DFT results

Formula; Symmetry; System; Functional; Remark; Formation energy [eV]
Cd2Hg4Se3Te3; Cm; point defect Se_Te^{0} (next to 1 Cd and 3 Hg), relative to the pure elements, supercell of 36 atoms; r²SCAN+D3(BJ); doubtful: it includes the strain energy of another functional's geometry; -0.1